Calculated properties

| Compound | Space group | System | Functional | Remark | Result |
|---|---|---|---|---|---|
| La7Bi3N2 | I4/mmm | neutral bismuth vacancy defect (Vac_Bi) (12-fold site), 24-atom cell | N12 | - | average DOS within approximately ±0.4 eV of the Fermi level 1.202 states/eV per atom |
| A15 Mo3Ir | - | gallium at the iridium position (Ga_Ir), 1 in 8 | AM05 | doubtful: it includes the strain energy of another functional's geometry | substitution energy E_sub -0.40 eV |
| NbIr | - | (001) film, about 10 Å thick, with Ta for the outermost Nb | rMS-RPBEl | - | average DOS within approximately ±0.2 eV of the Fermi level 0.747 states/eV per atom |
| hexagonal La2O3 (10-11) | P-3m1 | 8.9 Å film | SevenNet-0 (machine-learned potential) | - | γ_surf 0.82 J/m² |
| Mg2FeGa3 (110) | Cmcm | 9.0 Å film | optPBE-vdW | - | workfunction 4.08 eV |
| Co2Sn3 | P63/mmc | - | r²SCAN | - | formation enthalpy 0.12 eV per atom |
| Co2ZnAl3 | P4/mmm | - | r²SCAN | - | lattice parameter a 2.908 Å; cell length c 8.875 Å; density 5.846 g/cm3; average distance from each atom to its closest neighbor 2.478 Å; shortest nearest-neighbor distance 2.419 Å |
| NbFePd14 | P4/mmm | neutral Fe-on-Pd antisite (site 4 of 5), 32-atom cell, from the pure elements | r²SCAN | - | formation enthalpy -0.08 eV |
| PdAuIn2 | Fm-3m | (110) surface, 4.7 Å film | TM | - | workfunction 4.43 eV |
| Ag3CuAl3 (110) | I4mm | 4.2 Å film | PBEsol | - | calculated Eg 0.00 eV |
| CuSO4 | - | isolated sheet | HSE06 | doubtful | calculated widest gap in the density of states around EF 3.483 eV |
| Sr2TeI2 | C2/m | - | r²SCAN+D3(BJ) | - | calculated Eg 3.18 eV |
| Sn4Te3Se | Pm-3m | - | LDA | - | formation enthalpy -0.32 eV per atom |
| auricupride (AuCu3) | - | platinum at the gold position (Pt_Au), 1 in 8 | HSE06 | doubtful | substitution energy E_sub -0.68 eV |
| Y3PtGa3Sn2 (10-10) | P-62m | 12.5 Å film | r²SCAN | - | workfunction 3.46 eV |
| CdHg2SSe2 | Cmc21 | - | HISS | - | electron band mass 0.08 m_e |
| HfNb3C2N2 (010) | Cm | 6.1 Å film | PBEsol | doubtful: the cells may differ in a second way, such as a distortion that only some of them made, so their differences needn't come from the stated change | average DOS within approximately ±0.2 eV of the Fermi level 0.525 states/eV per atom |
| LuTaO4 (001) | C2/m | 13.4 Å film | MS1 | - | ionisation energy 7.53 eV |
| GaAl4NAs4 | Cm | Se substituting for As (site 1 of 4), 1 in 20 | r²SCAN | - | lattice parameter a 12.72 Å; unit-cell edge length b 3.831 Å; cell length c 9.400 Å; avg. dopant–NN distance (4 neighbors) 2.538 Å; volumetric strain based on volume per atom 0.156 % |
| ordered Ta0.5Nb0.5W3 | Cmmm | neutral carbon interstitial (C_i), 32-atom cell | PBEsol | - | average DOS within approximately ±0.4 eV of the Fermi level 0.427 states/eV per atom |
| LaPd5Ge2 | C2/m | - | TM | - | average DOS within approximately ±0.4 eV of the Fermi level 0.488 states/eV per atom |
| ordered Mg1.5Zn1.5La | R3m | gallium at the zinc position (Ga_Zn) (site 1 of 3), 1 in 12 | r²SCAN | - | lattice parameter a 5.070 Å; cell length c 24.82 Å; avg. dopant–NN distance (8 neighbors) 3.045 Å; volumetric strain based on volume per atom 0.124 % |
| InGa3As2Sb2 | Pmm2 | neutral Ga vacancy (site 1 of 2), 32-atom cell | r²SCAN | - | average DOS within approximately ±0.4 eV of the Fermi level 0.275 states/eV per atom |
| Hf3Ti3CuTe2 | P-62m | - | HSE06 | - | volume per atom 19.3 Å³ per atom |